DFT results

Calculations on monoclinic AcNbO6Zr (space group P2_1/c, monoclinic) with PBE0, of the electrons alone, at long wavelengths yield a birefringence of 0.084 and a refractive index of 2.088.